Computed values

We ran MACE-MPA-0 (machine-learned potential) on SrGaPO (P3m1, no. 156) and found that its compression modulus is 56 GPa.

When Ga2PN (Cm, no. 8) is calculated with PBEsol, the compression modulus is 115 GPa.

When Na2AgAuS2 (P-6m2, no. 187) is calculated with r2SCAN, the theoretical band gap Eg is 0.00 eV.

We ran rMS-RPBEl on Cs2Rb2AuIBr2 (Cmmm, no. 65) (remark: doubtful) and found that its mh* (harmonic average over directions) is 3.412 m₀.